{"compound": "S2SeSr3", "space_group": "P-3m1, #164", "method": "MS-B86bl", "atomic volume [Å3/atom]": 30}